Formula & Case & Method & Remark & Result \\
\hline
am-InGaZnO$_4$ & In atom (bonded to 6 O; 2.70 Å from the defect) at interstitial H (charge -1; as a hydroxyl; nearest metals Ga at 2.4 Å, Zn at 2.7 Å, In at 2.7 Å, Ga at 2.9 Å and Ga at 3.0 Å) & r2SCAN & such values missed their lab check, which had only other elements; a learned potential made the glass; metals trap two of the electrons, and in HSE06 such forms are almost never as stable as charge +1; includes a lasting rearrangement of the glass; the sign means little, as η is near 1 & ¹¹⁵In quadrupolar coupling constant C_Q -129 MHz; asymmetry parameter of the nuclear quadrupole interaction 0.95 \\
non-crystalline In–Ga–Zn oxide with [In]:[Ga]:[Zn] = 4:1:1 & In atom (bonded to 6 O; 3.97 Å from the defect) at interstitial H (charge -1; as a hydroxyl; nearest metals Ga at 2.5 Å, Zn at 2.7 Å, In at 2.7 Å, Zn at 3.1 Å and In at 3.2 Å) & LAK on r²SCAN geometries & such values missed their lab check, which had only other elements; a learned potential made the glass; it may ionize in a larger cell; metals trap two of the electrons, and in HSE06 such forms are almost never as stable as charge +1 & ¹¹⁵In quadrupolar coupling constant C_Q -230 MHz \\
am-In$_2$O$_3$ & In atom (bonded to 6 O at 2.11 to 2.25 Å) (the lower in coupling of 2 such), undefected host, quenched structure no. 4 & LAK on r²SCAN geometries & such values missed their lab check, which had only other elements; a learned potential made the glass & ¹¹⁵In quadrupolar coupling constant C_Q 117 MHz \\
non-crystalline In–Ga–Zn oxide with [In]:[Ga]:[Zn] = 4:2:3 & In atom (bonded to 6 O; 3.03 Å from the defect) at interstitial H (charge +1; as a hydroxyl; nearest metals Zn at 2.4 Å, In at 2.4 Å, In at 2.7 Å, In at 2.8 Å and In at 3.0 Å) & HSE06 on r²SCAN geometries & such values missed their lab check, which had only other elements; a learned potential made the glass; the sign means little, as η is near 1 & ¹¹⁵In quadrupolar coupling constant C_Q -144 MHz \\
In-Ga-O in the amorphous phase (In:Ga at. ratio 3:1) & In atom (bonded to 4 O and 1 H; to 5 O without the defect; 1.86 Å from the defect) at interstitial H (charge -1; as H on metal; nearest metals In at 1.8 Å, In at 1.9 Å, Ga at 3.1 Å, In at 3.2 Å and In at 3.4 Å) & LAK on r²SCAN geometries & such values missed their lab check, which had only other elements; a learned potential made the glass; usually not the lowest form at this charge; includes a lasting rearrangement of the glass & ¹¹⁵In quadrupolar coupling constant C_Q -151 MHz \\
In-Ga-O in the amorphous phase (In:Ga at. ratio 1:1) & In atom (bonded to 6 O at 2.10 to 2.48 Å), undefected host, quenched structure no. 3 & HSE06 on r²SCAN geometries & such values missed their lab check, which had only other elements; a learned potential made the glass; the sign means little, as η is near 1 & ¹¹⁵In quadrupolar coupling constant C_Q -191 MHz \\
non-crystalline In–Ga–Zn oxide with [In]:[Ga]:[Zn] = 3:1:2 & In atom (bonded to 6 O at 2.06 to 2.39 Å), undefected host, quenched structure no. 7 & LAK on r²SCAN geometries & such values missed their lab check, which had only other elements; a learned potential made the glass & ¹¹⁵In quadrupolar coupling constant C_Q -259 MHz \\
amorphous In-Zn oxide (In:Zn = 5:1) & In atom (bonded to 4 O; to 5 O without the defect; 2.68 Å from the defect) at an O vacancy (charge 0; the missing O was bonded to 4 In; nearest metals In at 2.1 Å, In at 2.2 Å, In at 2.6 Å, In at 2.7 Å and Zn at 3.3 Å) & HSE06 on r²SCAN geometries & such values missed their lab check, which had only other elements; a learned potential made the glass; the structure isn't a minimum in HSE06 & ¹¹⁵In quadrupolar coupling constant C_Q 326 MHz \\
non-crystalline In–Ga–Zn oxide with [In]:[Ga]:[Zn] = 2:1:1 & In atom (neighbours O at 2.06, 2.16, 2.17 and 2.21 Å; H at 1.78 Å; nearest metal Zn at 3.09 Å; 1.78 Å from the defect) at interstitial H (charge -1; as H on metal; nearest metals In at 1.8 Å, In at 2.3 Å, Zn at 2.4 Å, Zn at 3.0 Å and Zn at 3.1 Å) & HSE06 on r²SCAN geometries & such values missed their lab check, which had only other elements; a learned potential made the glass; usually not the lowest form at this charge & ¹¹⁵In quadrupolar coupling constant C_Q 209 MHz; asymmetry parameter of the nuclear quadrupole interaction 0.70 \\
amorphous In-Ga-Zn oxide (In:Ga:Zn = 10:1:1) & In atom (bonded to 6 O at 2.04 to 2.52 Å), defect-free, quenched sample 3 & HSE06 on r²SCAN geometries & such values missed their lab check, which had only other elements; a learned potential made the glass & ¹¹⁵In quadrupolar coupling constant C_Q -357 MHz \\